First-principles data

Within r²SCAN, Gd3Nb4O3 (space group I4/mmm) is found to have an E$_{f}$ of -1.73 eV per atom.
tetragonal Mo$_{4}$B (space group P4/nbm, No. 125) was studied in r²SCAN, where its cell volume per atom equals 14.1 Å³ per atom.
Within r²SCAN, monoclinic YNiHfN$_{3}$ (space group C2/m, No. 12) is found to have a cell volume per atom of 11.4 Å³ per atom.
CuGe2O5 (space group C2/m) was studied in r²SCAN, where its largest atom-resolved magnetic moment equals 0.58 μB, its saturation magnetisation μ_0M_s equals 0.00 T and its ferromagnetic stabilization energy relative to the lowest competing magnetic order equals -43 meV per magnetic atom.
Within r2SCAN+U, orthorhombic SrFe$_{2}$O$_{5}$ (space group Pbam, No. 55) is found to have a mass density of 4.82 g/cm^3 and a decomposition energy ΔE$_{d}$ (compound minus competing phases) of 65 meV per atom.
Within r²SCAN, monoclinic Na$_{2}$Ba$_{3}$Pd$_{4}$O$_{8}$ (space group Pm, No. 6) is found to have a cell volume per atom of 17.2 Å³ per atom.
orthorhombic GeSbSe$_{4}$ (space group Imm2, No. 44) was studied in r2SCAN+rVV10, where its net magnetic moment μ equals 0.00 μB per atom.
NiAs-type CoSb (space group P63/mmc) was studied in r²SCAN, where its largest atom-resolved magnetic moment equals 0.72 μB, its saturation magnetisation μ_0M_s equals 0.00 T, its modulus of the electron spin polarization P(E$_{F}$) equals 0.00 % and its ferromagnetic stabilization energy relative to the lowest competing magnetic order equals -13.7 meV per magnetic atom.
Within r2SCAN+U, ZrV10O16 (space group C222) is found to have a shear modulus μ of 54 GPa and an elastic modulus of 145 GPa.
hexagonal ThFe$_{2}$ (space group P6$_{3}$/mmc, No. 194) was studied in r²SCAN, where its E$_{f}$ equals 0.08 eV per atom.
orthorhombic Lu$_{2}$NiO$_{4}$ (space group Pbam, No. 55) was studied in r2SCAN+U, where its cell volume per atom equals 11.6 Å³ per atom.
Within r2SCAN+rVV10, ZrTaV2Se6 (space group P21) is found to have an E$_{f}$ of -1.16 eV per atom.